crystal & symmetry & method & result & measured \\
\hline
MoAlSi & P3212 & r²SCAN & crystallographic density D$_{x}$ 5.90 g/cm³; E$_{compound}$ − E$_{competing}$ phases 17 meV per atom; cohesive energy per atom 5.03 eV/atom; electronic DOS g(E$_{F}$) 0.54 per eV per atom & - \\
geikielite (MgTiO3) & R-3 & r²SCAN & crystallographic density D$_{x}$ 3.90 g/cm³; E$_{compound}$ − E$_{competing}$ phases -20 meV per atom; cohesive energy per atom 6.22 eV/atom & density = 3.895 g/cm³ (geikielite) \\
Pt3Ge2 & Cmcm & r²SCAN & crystallographic density D$_{x}$ 14.99 g/cm³; E$_{compound}$ − E$_{competing}$ phases 10 meV per atom; cohesive energy per atom 5.40 eV/atom; electronic DOS g(E$_{F}$) 0.36 per eV per atom & - \\
cubic Tm$_{3}$Al$_{5}$O$_{12}$ (thulium aluminium garnet) & Ia$\bar{3}$d & r²SCAN & crystallographic density D$_{x}$ 6.58 g/cm³; E$_{compound}$ − E$_{competing}$ phases -20 meV per atom & density = 6.48 g/cm³ (garnet) \\
Mo2TeSe3 & P3m1 & rev-vdW-DF2 & crystallographic density D$_{x}$ 7.12 g/cm³; E$_{compound}$ − E$_{competing}$ phases 19 meV per atom & - \\
rhombohedral Mg$_{2}$InSbO$_{6}$ & R3 & r²SCAN & crystallographic density D$_{x}$ 5.65 g/cm³; E$_{compound}$ − E$_{competing}$ phases -3 meV per atom; cohesive energy per atom 4.79 eV/atom & Mg2InSbO6 (rhombohedral Mg3TeO6 type, R-3): density = 5.43 g/cm³ (X-ray density) \\
Ho2Cu4GaSi3 & P4mm & r²SCAN & crystallographic density D$_{x}$ 7.82 g/cm³; E$_{compound}$ − E$_{competing}$ phases -1 meV per atom; electronic DOS g(E$_{F}$) 0.27 per eV per atom & - \\
orthorhombic SrAg$_{2}$SnS$_{4}$ & I222 & r2SCAN+rVV10 & crystallographic density D$_{x}$ 4.87 g/cm³; E$_{compound}$ − E$_{competing}$ phases 2 meV per atom; cohesive energy per atom 3.88 eV/atom & - \\
rhombohedral TiTa$_{2}$Nb$_{2}$ & R$\bar{3}$m & r²SCAN & crystallographic density D$_{x}$ 11.09 g/cm³; E$_{compound}$ − E$_{competing}$ phases 34 meV per atom; cohesive energy per atom 6.66 eV/atom; electronic DOS g(E$_{F}$) 1.38 per eV per atom & - \\
rhombohedral NaSr$_{3}$IrO$_{6}$ & R$\bar{3}$c & r²SCAN & crystallographic density D$_{x}$ 6.17 g/cm³; E$_{compound}$ − E$_{competing}$ phases -66 meV per atom; cohesive energy per atom 5.09 eV/atom; electronic DOS g(E$_{F}$) 0.08 per eV per atom & - \\
AgIn2Se4 & I-4 & r2SCAN+rVV10 & crystallographic density D$_{x}$ 5.68 g/cm³; E$_{compound}$ − E$_{competing}$ phases 93 meV per atom; cohesive energy per atom 3.19 eV/atom; electronic DOS g(E$_{F}$) 0.78 per eV per atom & - \\
trigonal Co$_{2}$Ga$_{2}$Ge & P$\bar{3}$m1 & r2SCAN+rVV10 & crystallographic density D$_{x}$ 8.33 g/cm³; E$_{compound}$ − E$_{competing}$ phases 12 meV per atom; cohesive energy per atom 4.19 eV/atom; electronic DOS g(E$_{F}$) 0.60 per eV per atom & - \\
Ca2Ge7O16 & P-4b2 & r²SCAN & crystallographic density D$_{x}$ 4.66 g/cm³; E$_{compound}$ − E$_{competing}$ phases 2 meV per atom; cohesive energy per atom 5.19 eV/atom & - \\
orthorhombic Sr$_{5}$TaN$_{5}$ & Pbcm & r²SCAN & crystallographic density D$_{x}$ 5.44 g/cm³; E$_{compound}$ − E$_{competing}$ phases -84 meV per atom; cohesive energy per atom 4.85 eV/atom & - \\
La3InTe2 & Immm & r²SCAN & crystallographic density D$_{x}$ 6.24 g/cm³; E$_{compound}$ − E$_{competing}$ phases 22 meV per atom; cohesive energy per atom 4.56 eV/atom; electronic DOS g(E$_{F}$) 0.29 per eV per atom & - \\
hexagonal Y$_{3}$PtAl$_{3}$Ge$_{2}$ & P$\bar{6}$2m & r²SCAN & crystallographic density D$_{x}$ 6.42 g/cm³; E$_{compound}$ − E$_{competing}$ phases -10 meV per atom; cohesive energy per atom 5.05 eV/atom; electronic DOS g(E$_{F}$) 0.44 per eV per atom & - \\